Calculated properties

r²SCAN+U gives O3-NaVO$_{2}$ a calculated density of 4.21 g/cc. r2SCAN predicts that orthorhombic Tc$_{3}$Rh intermetallic (Pmmn) has a K$_{0}$ of 317 GPa. r2SCAN predicts that CoZr2NbS6 (P6322) has a formation energy from the elements of -1.38 eV per atom. PBE predicts that orthorhombic LiBe$_{2}$MnN$_{4}$ (lithium beryllium manganese nitride) (Pmn2$_{1}$) has a theoretical VBM–CBM gap of 0.64 eV. PBE predicts that rhombohedral LiVBr$_{3}$ (lithium vanadium bromide) (R-3c) has a cell volume per atom of 24.6 A^3/atom. r²SCAN+rVV10 gives orthorhombic Rb$_{2}$BiAs (rubidium bismuth arsenide) (P2$_{1}$2$_{1}$2$_{1}$) a calculated density of 4.76 g/cc and an E$_{coh}$ per atom of 2.29 eV per atom. r2SCAN predicts that monoclinic Cu$_{2}$Be$_{3}$S$_{4}$ (copper beryllium sulfide) (C2) has a theoretical VBM–CBM gap of 1.02 eV. PBE predicts that rhombohedral K$_{3}$LuCl$_{6}$ (potassium lutetium chloride) (R-3) has a net magnetic moment μ of 0.00 μB/atom. HSE06 gives elpasolite K$_{2}$NaCrF$_{6}$ a theoretical VBM–CBM gap of 5.99 eV. PBE predicts that NaTlTe2 (I-42d) has a theoretical smallest valence-to-conduction band separation at the same k-point of 0.58 eV. HSE06 gives Rb2CaO2 (Ibam) a theoretical VBM–CBM gap of 3.58 eV. r2SCAN predicts that orthorhombic KPt$_{4}$As$_{2}$ (potassium platinum arsenide) (Amm2) has a cell volume per atom of 22.4 A^3/atom. HSE06 gives rhombohedral Ca2 I1 La2 N3 (R-3m) (no spin) a cell volume per atom of 20.5 A^3/atom. r2SCAN gives tetragonal Ge1 P4 Sr2 (P-4c2) a calculated density of 3.39 g/cc, a formation energy ΔE$_{cp}$ relative to the most competing phases of 243 meV/atom and an E$_{coh}$ per atom of 3.61 eV per atom. r²SCAN+rVV10 gives monoclinic MnRuCl$_{6}$ (manganese ruthenium chloride) (C2/c) a net magnetic moment μ of 0.38 μB/atom. HSE06 predicts that cubic Ca3 In2 O12 Si3 (Ia-3d) has a formation energy from the elements of -2.77 eV per atom.